First-principles data

When Al(C<sub>2</sub>H<sub>5</sub>)<sub>3</sub> + N<sub>2</sub>H<sub>4</sub> → Al(NH<sub>2</sub>NH)(C<sub>2</sub>H<sub>5</sub>)<sub>2</sub> + C<sub>2</sub>H<sub>6</sub> (gas-phase protonolysis) is calculated with ωB97X-D3(BJ), the 298 K reaction entropy at 1 bar is -20.4 J/(mol K) and the ZPE contribution to the enthalpy of reaction is 2.5 kJ mol⁻¹.
When BaCu<sub>2</sub>Ga (space group R-3m) (r2SCAN-optimized geometry) is calculated with DFT-r2SCAN, the average carrier speed at the Fermi level is 8.02 ×10⁵ m/s.